Calculated properties

MoN (molybdenum mononitride) (space group P63/mmc) was studied in GGA-PBEsol, where its electronic DOS in a window of about ±0.2 eV centered on the Fermi energy equals 0.374 states/eV per atom.
Within rVV10, Sc2Ge2S5 (space group P-3m1) is found to have a cell volume per atom of 21.4 Å³/atom.
Within GGA-PBEsol, the (1 1 0) surface plane of chalcopyrite-type zinc tin antimonide (d_slab = 6.7 Å) is found to have a surface energy σ of 0.55 J/m2.
Within GGA-PBE, the (010) surface of PtNiGe2 (space group P21/m) (7.2 Å film) is found to have an electron work function of 4.63 eV.
Within PBE+D3(BJ), a two-dimensional crystal of MgSn3O4 (space group Cm) (1-layer-thick film) is found to have a cleavage energy of 0.74 J/m2.
A Bi-on-Si substitution (Bi_Si) (site 4 of 4) in Ti3IrSi4 (space group Pm) (6.25% Bi substitution) was studied in r²SCAN, where its a equals 4.969 angstrom, its b lattice parameter equals 3.835 angstrom, its unit-cell parameter c equals 6.276 angstrom, its doped-site bond distance d_avg, averaged over the 9 nearest neighbours equals 2.898 angstrom and its per-atom volume change ΔV/V_0 equals 4.051 %.
Within GGA-PBEsol, a neutral missing N atom (v_N) (site 1 of 2) in beta-germanium(IV) nitride (space group P63/m) (28-atom supercell) (remark: doubtful) is found to have a total magnetic moment per cell of 0.407 μB and a maximum atom-resolved spin moment of 0.020 μB.
ordered In0.5Ga0.5As0.5Sb0.25P0.25 (space group Pm) was studied in GGA-PBEsol, where its mean Sb–neighbor distance (4 nearest neighbors) equals 2.725 angstrom and its mean P–neighbor distance (4 nearest neighbors) equals 2.514 angstrom.